DFT results

Q: What does MACE-MPA-0 (machine-learned potential) give for the (10-10) surface of hexagonal AuCs₃O (space group P6₃/mmc) (6.7 Å thick film)?
A: The surface formation energy is 0.08 J m-2.

Q: What does r2SCAN meta-GGA give for the (10-11) surface of rhombohedral Co₃Ni₂ (space group R-3m) (4.2 Å thick film)?
A: The surface formation energy is 2.60 J m-2.

Task: estimate the HSE06 hybrid DFT result for the (010) surface of monoclinic CoSi₂Y₂ (space group C2/m) (4.1 Å thick film) (remark: doubtful: it includes the strain energy of another functional's geometry).
Answer: surface formation energy 1.61 J m-2

Task: estimate the PET-OMat-S (machine-learned potential) result for the (10-10) surface of Hf2AlB6 (space group P6/mmm) (18.5 Å film).
Answer: surface formation energy 2.97 J m-2

Task: estimate the rev-vdW-DF2 result for the (10-10) surface of hexagonal LaRh₂ (space group P6₃/mmc) (9.3 Å thick film) (remark: doubtful: it includes the strain energy of another functional's geometry).
Answer: surface formation energy 1.60 J m-2

Task: estimate the DFT (PBEsol) result for the (11-20) surface of hexagonal LaPRh (space group P6₃/mmc) (4.1 Å thick film).
Answer: surface formation energy 1.48 J m-2

Q: What does PET-OMat-S (machine-learned potential) give for the (001) surface of orthorhombic Ni₅Pt₆Zn (space group Immm) (5.7 Å thick film)?
A: The surface formation energy is 2.12 J m-2.

Task: estimate the r2SCAN meta-GGA result for the (11-20) surface of rhombohedral Ba₄BrHN₂ (space group R-3m) (4.0 Å thick film).
Answer: surface formation energy 0.29 J m-2

Q: What does r2SCAN meta-GGA give for the (001) surface of orthorhombic Cd₂MgSSe₂ (space group Immm) (11.7 Å thick film)?
A: The surface formation energy is 0.57 J m-2.

Task: estimate the r2SCAN meta-GGA result for the (110) surface of tetragonal Cs₅F₄H (space group I4/m) (6.7 Å thick film).
Answer: surface formation energy 0.24 J m-2

Task: estimate the r2SCAN meta-GGA result for the (100) surface of tetragonal CoCuPt (space group I4mm) (6.7 Å thick film).
Answer: surface formation energy 2.07 J m-2

Q: What does vdW-DF3-opt2 give for the (001) surface of Mo2Pd3 (space group I4/mmm) (9.9 Å film) (remark: doubtful: it includes the strain energy of another functional's geometry)?
A: The surface formation energy is 1.70 J m-2.

Task: estimate the DFT (PBEsol) result for the (11-20) surface of rhombohedral HfO₃Pb (space group R-3) (8.5 Å thick film).
Answer: surface formation energy 0.77 J m-2

Q: What does r2SCAN+SOC give for the (110) surface of tetragonal AgAu₈ (space group I4/mmm) (12.2 Å thick film) (remark: doubtful: it includes the strain energy of another functional's geometry)?
A: The surface formation energy is 1.09 J m-2.

Task: estimate the r2SCAN meta-GGA result for the (001) surface of monoclinic CoSbSc₄ (space group C2/c) (12.6 Å thick film).
Answer: surface formation energy 1.38 J m-2

Task: estimate the PET-MAD-S 1.6 (machine-learned potential) result for the (110) surface of monoclinic Ag₂Pd₅ (space group C2/c) (9.0 Å thick film).
Answer: surface formation energy 1.56 J m-2

Task: estimate the MEAM (force field) result for the (101) surface of tetragonal CoMn₈ (space group I4/mmm) (6.2 Å thick film).
Answer: surface formation energy 1.60 J m-2

Q: What does r2SCAN meta-GGA give for the (110) surface of tetragonal Hf₂MnRh (space group P4/mmm) (8.9 Å thick film) (remark: doubtful)?
A: The surface formation energy is 2.02 J m-2.

Q: What does r2SCAN+SOC give for the (11-20) surface of hexagonal ordered YTe₀.₅S₀.₅ (space group P6₃/mmc) (8.0 Å thick film) (remark: doubtful: it includes the strain energy of another functional's geometry)?
A: The surface formation energy is 0.99 J m-2.

Task: estimate the BLYP result for the (110) surface of orthorhombic Al₂Se₃ (space group Imm2) (7.3 Å thick film) (remark: doubtful: it includes the strain energy of another functional's geometry).
Answer: surface formation energy 0.25 J m-2

Task: estimate the DFT (PBEsol) result for the (010) surface of Bi2Te2Se (space group P21/m) (10.8 Å film) (remark: doubtful: the cell's symmetry or starting geometry may have kept it from a lower structure).
Answer: surface formation energy 0.32 J m-2

Task: estimate the HSE12s result for the (100) surface of tetragonal Ga₂LaPdPt (space group P4/nmm) (4.3 Å thick film) (remark: doubtful: it includes the strain energy of another functional's geometry).
Answer: surface formation energy 1.17 J m-2

Task: estimate the DFT-LDA result for the (110) surface of Y3Rh2In (space group P4/mmm) (7.2 Å film) (remark: doubtful: it includes the strain energy of another functional's geometry).
Answer: surface formation energy 1.33 J m-2

Q: What does HSE06 hybrid DFT give for the (101) surface of TlSe-type InKS₂ (space group I4/mcm) (12.6 Å thick film)?
A: The surface formation energy is 0.47 J m-2.

Task: estimate the HSE12 result for the (110) surface of tetragonal OSZn₂ (space group I-42d) (5.2 Å thick film) (remark: doubtful: it includes the strain energy of another functional's geometry).
Answer: surface formation energy 0.63 J m-2

Q: What does r2SCAN meta-GGA give for the (110) surface of Tl2Cu2SnSe4 (space group Fmm2) (4.0 Å film)?
A: The surface formation energy is 0.25 J m-2.

Task: estimate the r2SCAN meta-GGA result for the (100) surface of famatinite-type In₀.₂₅Ga₀.₇₅N (9.3 Å thick film).
Answer: surface formation energy 2.34 J m-2

Task: estimate the r2SCAN+D3(BJ)-ATM result for the (100) surface of orthorhombic O₄TiV (space group Pmma) (7.6 Å thick film).
Answer: surface formation energy 0.81 J m-2

Task: estimate the DFT (PBEsol) result for the (11-20) surface of trigonal Al₃As₂InN₂ (space group P3m1) (7.3 Å thick film).
Answer: surface formation energy 0.44 J m-2

Q: What does HSE06 hybrid DFT give for the (100) surface of tetragonal Co₂FePt (space group I-4m2) (3.6 Å thick film) (remark: doubtful: it includes the strain energy of another functional's geometry)?
A: The surface formation energy is 1.80 J m-2.

Task: estimate the TM result for the (100) surface of monoclinic Al₃As₃In₂P₂ (space group C2) (9.1 Å thick film) (remark: doubtful: it includes the strain energy of another functional's geometry).
Answer: surface formation energy 1.04 J m-2

Task: estimate the SevenNet-l3i5 (machine-learned potential) result for the (001) surface of Ca2SiO4 (space group C2/c) (8.9 Å film).
Answer: surface formation energy 0.67 J m-2